Calculated properties

crystal, symmetry, system, method, avg. NN distance r_NN [Å], distance between the top and bottom atomic planes of the slab [Å], minimum interatomic distance [Å]
InGaAlAs3, P3m1, "(11-20) surface, 6.3 Å film", PBE, 2.507, 4.914, 2.455